{"formula": "an extra Ba atom in amorphous SiO2", "case": "charge 0, mean over cells' lowest sites", "xc": "r2SCAN", "remark": "not checked against measurements; a learned potential made the glass", "heat of solution relative to bulk Ba [eV]": -0.90, "incorporation energy relative to an isolated Ba atom [eV]": -2.91}
{"formula": "MoSi₂", "sg": "I4/mmm", "case": "Si-site W (W_Si), rich limits from the elemental reference phases or the onset of spontaneous vacancy formation, neglecting secondary compound phases", "xc": "optB86b-vdW on r²SCAN geometries", "remark": "not checked against measurements; may not be converged with the cell's size", "E_sol(W), Mo-rich, μ_W = E_bulk(W) [eV]": 2.81, "E_sol(W), Si-rich, μ_W = E_bulk(W) [eV]": 3.50}
{"formula": "Si₃₀C₁₀O₅₅H₃₀ supercell representing OSG (SiCOH) with 1 terminal methyl per 3 Si", "case": "one CH4 molecule, guest in the most stable position of one cell, its centre 2.38 Å from the nearest atom of the empty glass, nearest guest–host pair H–H at 2.27 Å", "xc": "r²SCAN on r²SCAN+rVV10 geometries", "remark": "not checked against measurements; the glass is a bond-switching model", "E(host + dissolved gas) − E(host) − E(free gas) [eV]": -0.04}
{"formula": "TiN", "sg": "Fm3̄m", "case": "B bound to the N vacancy, B with 6 Ti neighbors, incl. vacancy formation, μ_B from α-B, μ_N from elemental N", "xc": "PBEsol on rescaled r²SCAN geometries", "remark": "not checked against measurements", "dissolution energy neglecting zero-point vibrations [eV]": 2.79}